Computed values

Task: estimate the PBEsol result for ScZn2 in P-3m1.
Answer: N(E) within ~0.2 eV of E$_{F}$ 0.571 states/eV per atom, direction-averaged ω$_{p}$ 4.423 eV, unscreened plasma energy in the basal plane 4.089 eV, intraband plasma energy for polarisation parallel to the c axis 5.025 eV, direction-averaged resistivity scaling figure of merit (ρ$_{0λ}$) 12.06 10⁻¹⁶ Ω m² and ρλ figure of merit for basal-plane transport 13.59 10⁻¹⁶ Ω m²